Calculated properties

Formula; Case; Functional; Remark; Result
the reaction Mo((CH3)3CN)2(N(CH3)2)2(NH)* → Mo((CH3)3CN)2(N(CH3)2)2* + NH* on Mo/N-terminated β-Mo2N(001); -; r2SCAN+rVV10//rev-vdW-DF2; this method puts whole depositions too far uphill; reaction energy (each species adsorbed separately) -1.34 eV
AlN(0001) with a mixed 3:1 NH2:NH3 termination, one group on every top Al atom; reaction N-H* + MoO2Cl2 → N-MoOCl2(OH)*, lateral cell area: 1.00 nm²; optB88-vdW//r2SCAN+rVV10; "not checked against measurements; other bonds change too; the polar slab has an unscreened field"; reaction energy (from the separated reactants to the adsorbed products, with the surface annealed) -0.98 eV
bare W(110); "reaction HfCl4 → HfCl3* + Cl* at a full inhibitor layer of butanoic acid (bound by nPrCOOH → C4H7O* + O* + ½ H2; 4.0 per nm²), less one molecule per cell,, 1.48 nm² cell"; rev-vdW-DF2//r2SCAN+rVV10; "not checked against measurements; the inhibitors move aside, over an unknown barrier"; reaction energy (from the separated reactants to the adsorbed products) -2.05 eV
conversion of acac* and O* into CH3C(O)CHC(CH2)O* and OH* over Rh(211); acac: acetylacetonate; rev-vdW-DF2; not checked against measurements; reaction energy (each species adsorbed separately) -0.33 eV